trigonal Cd2MgS2Se (P3m1), (11-20) in-plane biaxial strain of -0.8% by MACE-MPA-0 (machine-learned potential) => lowest optical phonon at the zone centre (negative if imaginary) 28.64 cm⁻¹
tetragonal ordered Sn0.5Ge0.5O2 (I-4m2) by DFT (r2SCAN) => lowest optical phonon at the zone centre (negative if imaginary) 151.9 cm⁻¹